1. ordered LaPd2In0.5Al1.5 (P-4m2): r²SCAN reflectance at 450 nm 45 %, reflectance at 550 nm 61 %, reflectance at 633 nm 67 %, reflectance at 650 nm 69 %